pristine am-InGaZnO4 surface, C atom (bonded to 3 H and C; C-C 1.52 Å) of intact adsorbed AlMe2(OiPr), coverage 0.86 per nm² / PBEsol ΔSCF on r²SCAN+rVV10 geometries (remark: not checked against measurements; one small patch, and a learned potential made the glass) / C 1s binding energy shift relative to C bonded to 3 H and C in gas-phase AlMe2(OiPr) -0.36 eV
clean W(110), Mo(CO)6 adsorbed on a full inhibitor layer of benzotriazole (bound by benzotriazole → C6H5N3*; 2.0 per nm²), 1.48 nm² cell / transition-state theory on optB88-vdW//r²SCAN+rVV10 (remark: not checked against measurements; with estimated vibrations) / lg(k_des/s⁻¹), molecular desorption, T = 150 °C 11.4 / lg(k_des/s⁻¹), molecular desorption, T = 250 °C 13.0
ferroelectric orthorhombic HfO2, Ta_Hf defect, net spin 1 μB at charge -2 and 0 μB at charge -3, in a metastable form at charge -3 / DD-r²SCAN (remark: one charge is never the lowest (negative U); such barriers missed their lab check, and real ones can be far lower) / electron capture barrier Eb (classical, CCD, initial charge state q = -2) 0.01 eV / Marcus barrier for electron capture in charge state -2 0.01 eV
silicon (100)-(2×1) surface with one OH group and one hydrogen atom per dimer and the groups lined up on one side of the row, band of the Si-O stretch of OH bonded to Si (2 modes per cell) at the reacting site before the step O-H* + HfCl4 → O-HfCl3* + HCl, 1.2 nm² cell / r²SCAN+rVV10 (remark: not checked against measurements; this method's intensities are noisy on Si and Ge, and weak ones by twofold or more) / per-cell infrared absorption intensity for light polarized normal to the surface 130 km/mol
In_6 cluster adsorbed on the α-cristobalite SiO2(101) surface at a coverage of 4.9 single silanols/nm², lowest form found, unreacted with the surface / rev-vdW-DF2 (remark: the same calculation in r2SCAN+rVV10 missed its lab check) / energy per atom to break the cluster up completely into isolated adatoms on the surface 1.02 eV / ΔE for detaching one adatom to infinite separation on the surface 1.62 eV / cohesive energy per atom of the adsorbed cluster, including its bonding to the surface, vs. free atoms (positive = bound) 1.63 eV / energy cost of dividing into two surface-bound clusters with 3 and 3 atoms 2.68 eV
(0001) face of ruthenium with atomic oxygen adsorbed in one of every four hcp hollows (2×2 periodicity), bis(cyclopentadienyl)ruthenium adsorbed, 1.01 nm² cell / transition-state theory on rev-vdW-DF2//r²SCAN+rVV10 (remark: not checked against measurements) / Arrhenius activation energy Ea,des for desorption of the intact molecule, T = 250 °C 0.81 eV / lg(k_des/s⁻¹), molecular desorption, T = 150 °C 7.0 / lg(k_des/s⁻¹), molecular desorption, T = 250 °C 8.9 / lg(k_des/s⁻¹), molecular desorption, T = 350 °C 10.1 / lg(k_des/s⁻¹), molecular desorption, T = 450 °C 11.0
N on O's site in amorphous In-Zn oxide (In:Zn = 1:1), at an O site originally bonded to Zn at 1.93 Å, Zn at 1.95 Å, In at 2.05 Å, Zn at 2.18 Å / r2SCAN (remark: a learned potential made the glass; not checked against measurements, and a related check on crystals missed; a single hole may be bound too weakly; one site in one model; in a larger cell the conduction band may take its electrons) / effective Hubbard correlation energy U of the defect 0.36 eV
BiCl + O⁻ channel of DEA to gaseous BiOCl / r²SCAN-D4//ωB97X-D3(BJ) (remark: not checked against measurements) / thermochemical threshold at 0 K 2.00 eV
six-coordinated surface site of GaF3(01-12), reaction Ga* + 3 F* + 3 HCl(g) → Ga vacancy + GaCl3(g) + 3 HF(g) at a top Ga atom (originally bonded to 6 F), 2.01 nm² cell / RPBE//r²SCAN+rVV10 (remark: r2SCAN+rVV10 missed its lab check on which materials etch) / ΔE_overall per atom removed 0.97 eV
amorphous phase of In-Ga-Zn-O with 4:2:3 cation stoichiometry, O atom (neighbours In at 2.05 Å (which has 5 O), In at 2.10 Å (5 O), In at 2.11 Å (6 O)), defect-free, quenched sample 2, 1 eV broadening, energy scale calibrated to ZnO's measured peak / r²SCAN with half a core hole (remark: such values missed their lab check; a learned potential made the glass) / O K-edge absorption onset at a cross section of 0.25 Mb 531.40 eV / O K-edge XAS centroid (528–548 eV) 538.40 eV / energy of the 1st of 3 peaks in the oxygen K-edge X-ray absorption spectrum 533.4 eV / energy position of oxygen K-edge XANES peak 2 of 3 536.8 eV / O K-edge photoabsorption peak location (no. 3 of 3) 541.4 eV
reaction RuH2(PF3)4(g) + SiH3CH3(g) → RuSi(s) + 4 PF3(g) + 2 H2(g) + CH4(g) / optB88-vdW//rev-vdW-DF2 (remark: this method missed its lab check, putting depositions too far uphill) / ΔE_rxn (electronic) 0.71 eV / Gibbs reaction energy at 200 °C, all gases at 1 bar each -2.88 eV / Gibbs reaction energy at 300 °C, all gases at 1 bar each -3.57 eV / Gibbs reaction energy at 400 °C, all gases at 1 bar each -4.25 eV
non-crystalline In-Zn oxide of metal composition In:Zn = 1:3, Zn atom (bonded to 4 O; 3.45 Å from the defect) at an O vacancy holding one H (charge +1; as H on metal; the missing O was bonded to 1 In and 3 Zn; nearest metals Zn at 1.9 Å, In at 2.1 Å, Zn at 2.3 Å, Zn at 2.8 Å and Zn at 3.2 Å) / r2SCAN (remark: such values missed their lab check; a learned potential made the glass) / ⁶⁷Zn NQCC (C_Q) 38.0 MHz / EFG tensor asymmetry 0.51
SiO2/Si(001) (model 3), Si dangling bond (backed by three Si) (charge 0; spin moment 1 μB; 0.9 Å into the Si from the interface; nearest its centre are Si at 0.0 Å, Si at 2.3 Å and Si at 2.4 Å) in a stack / PBEsol on HSE06 geometries (remark: atoms' shifts narrowly missed their lab check; one small model of the interface) / initial-state Si 2p BE with the defect minus that without it, for one atom 0.0 Å from the defect center 0.26 eV / initial-state Si 2p BE with the defect minus that without it, for one atom 2.3 Å from the defect center 0.05 eV / initial-state Si 2p BE shift due to the defect for the atom with the lower of 2 distinct values 2.4 Å from its center 0.01 eV / initial-state Si 2p core-electron binding energy shift (ΔCEBE) induced by the defect on one atom lying 2.4 Å from its centre, the higher in value of 2 classes at that radius 0.08 eV / initial-state O 1s BE with the defect minus that without it, for one atom 3.3 Å from the defect center 0.01 eV / initial-state O 1s BE with the defect minus that without it, for one atom 3.4 Å from the defect center 0.01 eV
ZrO2 with the monoclinic P21/c structure and 12.5% cationic substitution by Te, stress-free, one quasi-random Zr28Te4O64 cell / r²SCAN+rVV10 (remark: not checked against measurements) / Hill average of the bulk modulus, KH 192 GPa / modulus of rigidity (Hill average) 83 GPa
Al0.67Sc0.33N:Ga (8.33 cat%), layered hexagonal structure with the layers fixed flat, clamped to the wurtzite phase's (0001) plane at +3% biaxial strain, one quasi-random Al28Sc16Ga4N48 cell / r2SCAN (remark: not checked against measurements) / a-axis lattice constant 3.367 Å / c-axis length 4.404 Å
hcp Co, P_Co defect / PBEsol / local magnetic moment on the solute atom -0.1 μ_B / ΔM_tot (defective minus pristine cell) -3.2 μ_B